Computed values

Calculations on the O 1s level in Sr2CuMnO3S in P4/nmm, tetragonal (reference: IrO2, in space group 136) with DFT-r2SCAN yield a binding energy from the Fermi level of 528.87 eV, a binding energy shift of -1.13 eV, an initial state part of the shift of -1.80 eV and a screening part of the shift of 0.67 eV.
With DFT-r2SCAN, we obtain for the Si 2p level in Sm5Si3C in P6_3/mcm, hexagonal (reference: silicon, in space group 227) a binding energy from the Fermi level of 97.36 eV, a binding energy shift of -1.43 eV, an initial state part of the shift of -0.79 eV and a screening part of the shift of -0.64 eV.
With DFT-r2SCAN, we obtain for the Si 2p level in TbOs2Si2 in I4/mmm, tetragonal (reference: silicon, in space group 227) a binding energy from the Fermi level of 98.49 eV, a binding energy shift of -0.30 eV, an initial state part of the shift of -0.19 eV and a screening part of the shift of -0.11 eV.
Calculations on the Cu 2p core level of YCuSi in P63/mmc (reference: copper, in space group 225) with DFT-r2SCAN yield a binding energy from the Fermi level of 933.43 eV, a binding energy shift of 0.73 eV, an initial state part of the shift of 0.80 eV and a screening part of the shift of -0.06 eV.
Calculations on the Ge 3d level in CrB-type YGe (reference: germanium, in space group 227) with DFT-r2SCAN yield a binding energy from the Fermi level of 28.63 eV, a binding energy shift of -0.73 eV, an initial state part of the shift of -0.41 eV and a screening part of the shift of -0.31 eV.
Calculations on the Ta 4f level in D03 Ta3W (reference: tantalum, in space group 229) with DFT-r2SCAN yield a binding energy from the Fermi level of 21.64 eV, a binding energy shift of 0.04 eV, an initial state part of the shift of -0.04 eV and a screening part of the shift of 0.08 eV.
With DFT-r2SCAN, we obtain for the N 1s level in Ga4As3N in P-43m, cubic (reference: TiN, in space group 225) a binding energy from the Fermi level of 396.84 eV, a binding energy shift of -0.33 eV, an initial state part of the shift of -0.05 eV and a screening part of the shift of -0.28 eV.
With DFT-r2SCAN, we obtain for the Pt 4f level in Pt2Si3 in P6_3/mmc, hexagonal (reference: platinum, in space group 225) a binding energy from the Fermi level of 73.15 eV, a binding energy shift of 2.08 eV, an initial state part of the shift of 1.30 eV and a screening part of the shift of 0.78 eV.